Calculated properties

| Crystal | Space group | Method | Crystal density [g/cc] | Decomposition energy ΔE_d (compound minus competing phases) [meV/atom] | Cohesive energy (E_coh) [eV per atom] |
|---|---|---|---|---|---|
| monoclinic Ag3Cl6Ru | C2/m | r2SCAN+rVV10 | 4.73 | 27 | 3.11 |